## monoclinic Mn3 P4 (space group C2/m, No. 12)
r²SCAN results
remark: metallic, and in good metals electrons carry most of the heat
K/μ: 0.99
longitudinal sound velocity: 6.58 km/s
transverse elastic wave velocity v$_t$: 4.31 km/s
average sound velocity: 4.72 km/s
Debye temperature: 589 K
theoretical minimum κ$_L$: 1.5 W/m·K

## orthorhombic Ba1 Ni1 S4 Sc2 (space group Cmcm, No. 63)
r²SCAN results
K/μ: 1.83
longitudinal sound velocity: 5.77 km/s
transverse elastic wave velocity v$_t$: 3.25 km/s
average sound velocity: 3.61 km/s
Debye temperature: 396 K
theoretical minimum κ$_L$: 0.92 W/m·K

## tetragonal Fe1 Ni6 Pt1 (space group P4/mmm, No. 123)
r²SCAN results
remark: metallic, and in good metals electrons carry most of the heat
K/μ: 2.33
longitudinal sound velocity: 5.60 km/s
transverse elastic wave velocity v$_t$: 2.93 km/s
average sound velocity: 3.28 km/s
Debye temperature: 434 K
theoretical minimum κ$_L$: 1.3 W/m·K

## orthorhombic La3 Sb1 Te2 (space group Immm, No. 71)
r2SCAN+rVV10 results
remark: metallic, and in good metals electrons carry most of the heat
K/μ: 1.95
longitudinal sound velocity: 3.94 km/s
transverse elastic wave velocity v$_t$: 2.17 km/s
average sound velocity: 2.42 km/s
Debye temperature: 222 K
theoretical minimum κ$_L$: 0.44 W/m·K

## trigonal Ag7 Al4 Mg1 (space group P-3m1, No. 164)
r²SCAN results
remark: metallic, and in good metals electrons carry most of the heat
K/μ: 3.41
longitudinal sound velocity: 4.34 km/s
transverse elastic wave velocity v$_t$: 1.99 km/s
average sound velocity: 2.24 km/s
Debye temperature: 262 K
theoretical minimum κ$_L$: 0.71 W/m·K

## triclinic C$_{10}$H$_8$N$_2$S (space group P-1, No. 2)
r2SCAN+rVV10 results
K/μ: 1.86
longitudinal sound velocity: 3.82 km/s
transverse elastic wave velocity v$_t$: 2.14 km/s
average sound velocity: 2.38 km/s
Debye temperature: 329 K
theoretical minimum κ$_L$: 0.97 W/m·K

## tetragonal Rh2 Si1 Ti1 (space group I4/mmm, No. 139)
r²SCAN results
remark: metallic, and in good metals electrons carry most of the heat
K/μ: 3.29
longitudinal sound velocity: 6.22 km/s
transverse elastic wave velocity v$_t$: 2.89 km/s
average sound velocity: 3.26 km/s
Debye temperature: 406 K
theoretical minimum κ$_L$: 1.2 W/m·K

## rhombohedral Br1 Cu6 P1 S5 (space group R3c, No. 161)
r²SCAN results
K/μ: 2.41
longitudinal sound velocity: 4.93 km/s
transverse elastic wave velocity v$_t$: 2.55 km/s
average sound velocity: 2.85 km/s
Debye temperature: 328 K
theoretical minimum κ$_L$: 0.83 W/m·K